[DFT-LDA] B2 AgMg in No. 221: E_form = -0.27 eV per atom [expt.: formation enthalpy -37.6 kJ/mol (B2)]
[rev-vdW-DF2] orthorhombic InB2N3 in No. 42: E_form = -0.34 eV per atom